When KP<sub>2</sub> (potassium phosphide) (space group Cmcm) is calculated with r²SCAN+rVV10, the current spin polarisation (positive for majority spin) is 0.0 %, the v<sub>F</sub> (rms) is 6.27 10⁵ m/s, the minimum plasma frequency over all directions is 0.48 eV, the ρλ product is 55.7 10⁻¹⁶ Ω m², the resistivity–mean free path product along the most favorable axis is 20.6 10⁻¹⁶ Ω m² and the ω<sub>p</sub>,max is 3.95 eV.
When La<sub>3</sub>Si<sub>3</sub>Cl<sub>2</sub> (space group C2/m) is calculated with r²SCAN+rVV10, the current spin polarisation (positive for majority spin) is 0.0 %, the v<sub>F</sub> (rms) is 3.34 10⁵ m/s, the minimum plasma frequency over all directions is 0.62 eV, the ρλ product is 51.2 10⁻¹⁶ Ω m², the resistivity–mean free path product along the most favorable axis is 22.8 10⁻¹⁶ Ω m² and the resistivity × electron MFP, worst axis is 325.8 10⁻¹⁶ Ω m².
When CaIr<sub>2</sub>Si<sub>2</sub> (calcium iridium silicide) (space group I4/mmm) is calculated with r²SCAN, the current spin polarisation (positive for majority spin) is 0.0 %.
When IrLaSiN (space group P4/nmm) is calculated with r²SCAN, the current spin polarisation (positive for majority spin) is 0.0 %.
We ran r²SCAN on the Cs-Tl compound Cs<sub>3</sub>Tl<sub>5</sub> (space group C2/c) and found that its current spin polarisation (positive for majority spin) is 0.0 % and its maximum-to-median ratio of the three principal plasma frequencies is 3.0.
When Sc<sub>2</sub>Nb<sub>2</sub>C<sub>3</sub> (scandium niobium carbide) (space group R-3m) is calculated with r²SCAN+rVV10, the current spin polarisation (positive for majority spin) is 0.0 %, the v<sub>F</sub> (rms) is 5.29 10⁵ m/s, the minimum plasma frequency over all directions is 2.19 eV, the ρλ product is 23.5 10⁻¹⁶ Ω m², the resistivity–mean free path product along the most favorable axis is 18.4 10⁻¹⁶ Ω m² and the resistivity × electron MFP, worst axis is 53.0 10⁻¹⁶ Ω m².
We ran r²SCAN on Ca3SnN (space group Pm-3m) and found that its current spin polarisation (positive for majority spin) is -26 %, its minimum plasma frequency over all directions is 3.06 eV, its largest principal value of the plasma frequency tensor is 3.06 eV, its ρλ product is 21.3 10⁻¹⁶ Ω m², its resistivity–mean free path product along the most favorable axis is 21.3 10⁻¹⁶ Ω m² and its resistivity × electron MFP, worst axis is 21.3 10⁻¹⁶ Ω m².
When the Ru-Al compound Ru<sub>2</sub>Al<sub>3</sub> (space group I4/mmm) is calculated with r²SCAN, the current spin polarisation (positive for majority spin) is 0.0 %, the minimum plasma frequency over all directions is 3.05 eV, the largest principal value of the plasma frequency tensor is 4.94 eV, the ρλ product is 16.9 10⁻¹⁶ Ω m², the bulk resistivity × electron MFP along the best axis is 13.8 10⁻¹⁶ Ω m² and the resistivity × electron MFP, worst axis is 31.5 10⁻¹⁶ Ω m².
When Tc3Fe2RuGe2 (space group P-4m2) is calculated with r²SCAN, the current spin polarisation (positive for majority spin) is 49 %, the minimum plasma frequency over all directions is 3.97 eV, the largest principal value of the plasma frequency tensor is 4.36 eV, the ρλ product is 11.0 10⁻¹⁶ Ω m², the resistivity–mean free path product along the most favorable axis is 10.5 10⁻¹⁶ Ω m² and the resistivity × electron MFP, worst axis is 12.0 10⁻¹⁶ Ω m².
We ran PBEsol on the La-Cd-Ga compound LaCdGa (space group P6<sub>3</sub>mc) and found that its current spin polarisation (positive for majority spin) is 0.0 %.
We ran r²SCAN on K3Cd4As4 (space group I4/mmm) and found that its current spin polarisation (positive for majority spin) is 0.0 %, its minimum plasma frequency over all directions is 0.56 eV, its largest principal value of the plasma frequency tensor is 1.92 eV, its ρλ product is 63.7 10⁻¹⁶ Ω m², its resistivity–mean free path product along the most favorable axis is 44.2 10⁻¹⁶ Ω m² and its resistivity × electron MFP, worst axis is 544.7 10⁻¹⁶ Ω m².
We ran r²SCAN+rVV10 on Sr<sub>5</sub>Ag<sub>6</sub>Te<sub>2</sub> (strontium silver telluride) (space group R-3m) and found that its current spin polarisation (positive for majority spin) is 0.0 %, its v<sub>F</sub> (rms) is 7.49 10⁵ m/s, its minimum plasma frequency over all directions is 0.53 eV, its ρλ product is 28.9 10⁻¹⁶ Ω m², its resistivity–mean free path product along the most favorable axis is 19.5 10⁻¹⁶ Ω m² and its resistivity × electron MFP, worst axis is 893.8 10⁻¹⁶ Ω m².
We ran r²SCAN on BaY3Zn4Se2 (space group R-3m) and found that its current spin polarisation (positive for majority spin) is 0.0 %, its minimum plasma frequency over all directions is 1.62 eV, its largest principal value of the plasma frequency tensor is 3.15 eV, its ρλ product is 29.9 10⁻¹⁶ Ω m², its resistivity–mean free path product along the most favorable axis is 23.1 10⁻¹⁶ Ω m² and its resistivity × electron MFP, worst axis is 73.1 10⁻¹⁶ Ω m².
When SrPd3Ga2 (space group P6/mmm) is calculated with r²SCAN, the current spin polarisation (positive for majority spin) is 0.0 %.
We ran r²SCAN+rVV10 on Zr<sub>7</sub>P<sub>6</sub>Te<sub>2</sub> (space group P-3m1) and found that its current spin polarisation (positive for majority spin) is 0.0 %, its v<sub>F</sub> (rms) is 4.71 10⁵ m/s, its minimum plasma frequency over all directions is 1.32 eV, its ρλ product is 21.5 10⁻¹⁶ Ω m², its resistivity–mean free path product along the most favorable axis is 15.3 10⁻¹⁶ Ω m² and its resistivity × electron MFP, worst axis is 114.4 10⁻¹⁶ Ω m².
We ran r²SCAN on RbHg2 (space group Imma) and found that its current spin polarisation (positive for majority spin) is 0.0 %.
We ran r²SCAN+rVV10 on AgZrTe<sub>5</sub> (silver zirconium telluride) (space group Cmcm) and found that its current spin polarisation (positive for majority spin) is 0.0 %, its v<sub>F</sub> (rms) is 7.72 10⁵ m/s, its minimum plasma frequency over all directions is 0.41 eV, its ρλ product is 34.0 10⁻¹⁶ Ω m², its resistivity–mean free path product along the most favorable axis is 15.4 10⁻¹⁶ Ω m² and its ω<sub>p</sub>,max is 5.15 eV.
When the Pa-Np-Co compound PaNpCo<sub>2</sub> (space group P222<sub>1</sub>) is calculated with r²SCAN, the current spin polarisation (positive for majority spin) is 0.0 %, the minimum plasma frequency over all directions is 0.91 eV, the largest principal value of the plasma frequency tensor is 1.56 eV, the ρλ product is 30.5 10⁻¹⁶ Ω m², the resistivity–mean free path product along the most favorable axis is 22.5 10⁻¹⁶ Ω m² and the resistivity × electron MFP, worst axis is 53.1 10⁻¹⁶ Ω m².
We ran r²SCAN+rVV10 on CuHf<sub>2</sub>Te<sub>6</sub> (copper hafnium telluride) (space group Pm) and found that its current spin polarisation (positive for majority spin) is 0.0 %, its v<sub>F</sub> (rms) is 10.42 10⁵ m/s, its minimum plasma frequency over all directions is 0.71 eV, its ρλ product is 37.6 10⁻¹⁶ Ω m², its resistivity–mean free path product along the most favorable axis is 13.1 10⁻¹⁶ Ω m² and its resistivity × electron MFP, worst axis is 716.6 10⁻¹⁶ Ω m².
We ran r²SCAN on NaPd<sub>3</sub>O<sub>4</sub> (sodium palladium oxide) (space group Pm-3n) and found that its current spin polarisation (positive for majority spin) is 0.0 %, its minimum plasma frequency over all directions is 2.96 eV, its largest principal value of the plasma frequency tensor is 2.96 eV, its ρλ product is 21.0 10⁻¹⁶ Ω m², its resistivity–mean free path product along the most favorable axis is 21.0 10⁻¹⁶ Ω m² and its resistivity × electron MFP, worst axis is 21.0 10⁻¹⁶ Ω m².
We ran r²SCAN on the Ni-Bi compound NiBi<sub>3</sub> (space group Pnma) and found that its current spin polarisation (positive for majority spin) is 0.0 %, its minimum plasma frequency over all directions is 2.09 eV, its largest principal value of the plasma frequency tensor is 4.40 eV, its ρλ product is 23.5 10⁻¹⁶ Ω m², its resistivity–mean free path product along the most favorable axis is 12.9 10⁻¹⁶ Ω m² and its resistivity × electron MFP, worst axis is 45.6 10⁻¹⁶ Ω m².
When IrY2Li3I4 (space group R-3m, No. 166) is calculated with r²SCAN+rVV10, the current spin polarisation (positive for majority spin) is 0.0 %, the v<sub>F</sub> (rms) is 4.40 10⁵ m/s, the minimum plasma frequency over all directions is 0.02 eV, the ρλ product is 166.6 10⁻¹⁶ Ω m², the resistivity–mean free path product along the most favorable axis is 111.1 10⁻¹⁶ Ω m² and the largest principal value of the plasma frequency tensor is 1.42 eV.
We ran r²SCAN on the Sc-Be compound ScBe<sub>12</sub> (space group I4/mmm) and found that its current spin polarisation (positive for majority spin) is 0.0 %, its minimum plasma frequency over all directions is 4.54 eV, its largest principal value of the plasma frequency tensor is 6.08 eV, its ρλ product is 13.8 10⁻¹⁶ Ω m², its bulk resistivity × electron MFP along the best axis is 9.8 10⁻¹⁶ Ω m² and its resistivity × electron MFP, worst axis is 17.4 10⁻¹⁶ Ω m².
When FeRuOs4 (space group P-6m2) is calculated with r²SCAN, the current spin polarisation (positive for majority spin) is 0.0 %, the minimum plasma frequency over all directions is 4.10 eV, the largest principal value of the plasma frequency tensor is 5.87 eV, the ρλ product is 9.4 10⁻¹⁶ Ω m², the resistivity–mean free path product along the most favorable axis is 7.9 10⁻¹⁶ Ω m² and the resistivity × electron MFP, worst axis is 15.0 10⁻¹⁶ Ω m².